With r2SCAN+U, we obtain for Ba2FeRuO6 (Fm-3m) a volume of 13 Å³ per atom.
Calculations on Fe2P-type GePt₂ with r2SCAN yield a density of 16.55 g/cm³, an energy above competing phases of 68 meV/atom, a cohesive energy of 5.44 eV/atom and a states at Fermi level of 0.19 per eV per atom.
With DD-r2SCANH with spin-orbit coupling, we obtain for Pb2CdO2Br2 (C2/m) a theoretical band gap of 3.6 eV.
With r2SCAN, we obtain for K3AlF6 (Fm-3m) a net moment of 0.0 μB per atom.